Simulation summary

| compound | space group | theory | remark | calculated smallest direct gap [eV] |
|---|---|---|---|---|
| Sc3YAlN5 | R3m, rhombohedral | DFT-LDA | doubtful: the gap is so narrow that the bands may be crossed or inverted | 1.011 |